| formula | space group | system | method | remark | p-projected spin magnetization within the atom's PAW sphere [electrons] |
|---|---|---|---|---|---|
| zircon-type ZrSiO₄ | - | N–vacancy defect pair (N_O–V_O), charge 0, spin 1/2, about Cs symmetry, nucleus: N with 1 Si at 1.64 Å and 2 Zr at 2.11 to 2.12 Å, part of the defect, 1.64 Å from the atom with the most spin | HSE06 | this charge is never the stable one | 0.076 |
| wurtzite AlN | - | O–Ti defect pair (O_N–Ti_Al), charge -1, spin 3/2, about C1 symmetry, nucleus: N with 4 Al at 1.85 to 1.91 Å, 3.51 Å from the atom with the most spin | HSE06 | - | 0.039 |
| m-ZrO₂ | - | Ge–Sr defect pair (Ge_Zr–Sr_Zr), charge -1, spin 1/2, about C1 symmetry, nucleus: O with 3 Zr at 2.06 to 2.14 Å, 2.71 Å from the atom with the most spin | HSE06 | this charge is never the stable one | 0.015 |
| monoclinic HfO2 | P21/c | C on O's site next to Zr on Hf's site, charge +3, spin 1/2, on the O site with 3 Hf at a mean 2.08 Å, about C1 symmetry, nucleus: O with 4 Hf at 2.12 to 2.28 Å, 2.52 Å from the atom with the most spin | HSE06 | - | 0.014 |
| beta-Ga₂O₃ | C2/m | F–Li defect pair (F_O–Li_Ga), charge +2, spin 3/2, on the Ga site with 4 O at a mean 1.84 Å and the O site with 4 Ga at a mean 2.01 Å, about Cs symmetry, nucleus: O with 1 Li at 1.88 Å and 2 Ga at 2.02 Å, with the most spin | HSE06 | the ground state is unsure | 0.727 |
| alpha-Al₂O₃ | R3̄c | Ag interstitial, charge 0, spin 1/2, about C3 symmetry, nucleus: O with 4 Al at 1.86 to 1.99 Å, 3.39 Å from the atom with the most spin, mean of 3 alike | HSE06 | this charge is never the stable one | 0.001 |
| ZrHfO₄ | Pc | N–Sr defect pair (N_O–Sr_Hf), polar orthorhombic phase, Hf and Zr in alternate (001) planes, charge +2, spin 1/2, on the O site with 2 Hf and 1 Zr at a mean 2.11 Å, about C1 symmetry, nucleus: O with 1 N at 1.35 Å, 2 Hf at 2.35 Å and 2 Zr at 2.48 to 2.51 Å, 1.35 Å from the atom with the most spin | HSE06 | - | 0.128 |
| alpha-quartz SiO2 | P3221 | Hf on Si's site next to interstitial Cu, charge 0, spin 1/2, about C1 symmetry, nucleus: O with 1 Si at 1.59 Å and 1 Hf at 1.93 Å, 4.04 Å from the atom with the most spin | HSE06 | this charge is never the stable one | 0.002 |